First-principles data

LDA run on wurtzite zinc(II) oxide, uniaxial [1-100] strain of +1% finished: harmonic mean of the directional hole effective masses = 0.449 m0, total energy per atom referenced to zero strain = 0.370 meV/atom, applied uniaxial stress (σ > 0 for tension) = 1.228 GPa; vs experimental value: unstrained ZnO (wurtzite, P63mc): hole mass 0.59 m_e (single value)